Simulation summary

With r2SCAN, we obtain for hexagonal Mg2PtGe (#194) an unscreened Drude plasma frequency ħω_p of 4.09 eV, a lowest unscreened intraband plasma energy over electric-field directions of 2.20 eV, a lowest plasmon energy of 15.05 eV, a solar absorptance of an opaque sample of 49 %, a T_vis of a 10 nm film of 24 % and a spectral width of the indefinite-permittivity range of 0.00 eV.